{"formula": "cubic K3S3Sb", "sg": "P2_13", "xc": "r2SCAN+rVV10", "V/N [Å³/atom]": 29.5}
{"formula": "cubic K15O8", "sg": "F-43m", "xc": "r²SCAN", "B_0 [GPa]": 30}
{"formula": "monoclinic ordered K0.25Na0.75GaTe2", "sg": "Cc", "xc": "HSE", "theoretical lowest direct bandgap [eV]": 1.82, "theoretical band gap in the presence of spin-orbit coupling [eV]": 1.69}
{"formula": "orthorhombic NiPt3VW", "sg": "Pmmn", "case": "neutral Ni monovacancy, μ_Ni at the Ni-rich limit", "xc": "r²SCAN", "E_form [eV]": 2.21}
{"formula": "tetragonal Ga4Ge2PtRb", "sg": "P4/mmm", "xc": "r2SCAN+rVV10", "shear modulus μ [GPa]": 20, "Young's modulus E [GPa]": 51}
{"formula": "tetragonal AlGeO6Sb", "sg": "P4_2nm", "xc": "r2SCAN+rVV10", "density ρ [g/cc]": 5.97, "energy above the convex hull of competing phases [meV atom⁻¹]": -11, "cohesive energy of the solid [eV per atom]": 5.31}
{"formula": "orthorhombic In3O2Y7", "sg": "Cmmm", "xc": "r²SCAN", "ΔH_f [eV per atom]": -1.40}
{"formula": "monoclinic As28Sr24Te27", "sg": "Pm", "case": "neutral Sr monovacancy, μ_Sr at the Sr-rich limit", "xc": "r2SCAN+rVV10", "E_form [eV]": 5.43}
{"formula": "hexagonal Cs4Se14Ta7", "sg": "P6_3/m", "xc": "r²SCAN", "largest local moment [μ_B]": 0.28, "saturation magnetisation μ_0M_s [T]": 0.00, "E(lowest non-FM order) − E(FM) [meV per magnetic atom]": -1}
{"formula": "Sc5Se6S2", "sg": "Immm", "xc": "r2SCAN+rVV10", "ΔH_f [eV per atom]": -1.89}
{"formula": "α-LaS2", "sg": "P21/c", "xc": "rev-vdW-DF2", "theoretical lowest direct bandgap [eV]": 0.93}
{"formula": "monoclinic BaF5In", "sg": "P2_1/c", "xc": "r²SCAN", "net magnetic moment μ [Bohr magnetons per atom]": 0.00}
{"formula": "hexagonal BiSbSm2", "sg": "P6_3/mmc", "xc": "r²SCAN", "remark": "4f moments left out", "net magnetic moment μ [Bohr magnetons per atom]": 0.00}
{"formula": "orthorhombic CuO3Pd", "sg": "Cmmm", "xc": "r2SCANh", "theoretical lowest direct bandgap [eV]": 1.17, "density ρ [g/cc]": 6.93, "energy above the convex hull of competing phases [meV atom⁻¹]": 41}
{"formula": "orthorhombic NbO3Sr", "sg": "Cmcm", "xc": "r²SCAN", "mean specific surface energy of the Wulff polyhedron [J/m2]": 1.03, "fractional area of the dominant set of symmetry-equivalent faces on the Wulff polyhedron [%]": 34, "equilibrium crystal shape (ECS) flatness": 1.33, "degree of elongation of the equilibrium particle shape": 1.15, "sphericity of the equilibrium crystal shape": 0.88, "energy of formation of a 5 nm nanocrystal [eV per atom]": -2.929}
{"formula": "triclinic Cr25In4N104Zn75", "sg": "P1", "xc": "r²SCAN", "ΔH_f [eV per atom]": -0.24}
{"formula": "orthorhombic MnNi31O32", "sg": "Immm", "xc": "r2SCAN+U", "ΔH_f [eV per atom]": -1.25}
{"formula": "cubic Ga4In3Ni3", "sg": "Im-3m", "xc": "r²SCAN", "ΔH_f [eV per atom]": -0.22}
{"formula": "(100)-oriented orthorhombic BiLa6Ni2 surface", "sg": "Immm", "case": "spin-unpolarized", "xc": "r²SCAN", "WF [eV]": 2.73}
{"formula": "TlTi4V2O4N4", "sg": "P21", "xc": "r²SCAN", "ΔH_f [eV per atom]": -2.13}
{"formula": "Co6NbTe4", "sg": "P4/mmm", "xc": "r²SCAN", "largest local moment [μ_B]": 1.80, "saturation magnetisation μ_0M_s [T]": 0.00, "magnitude of the spin polarization at the Fermi level [%]": 0.00, "E(lowest non-FM order) − E(FM) [meV per magnetic atom]": -27}
{"formula": "rhombohedral CdO3Zr", "sg": "R-3", "xc": "HSE", "V/N [Å³/atom]": 13.3}
{"formula": "hexagonal In4N9W6", "sg": "P-62m", "xc": "r2SCAN+rVV10", "V/N [Å³/atom]": 14.5}
{"formula": "Ba2HoGaSe5", "sg": "Cmc21", "xc": "HSE", "remark": "4f moments left out", "net magnetic moment μ [Bohr magnetons per atom]": 0.00}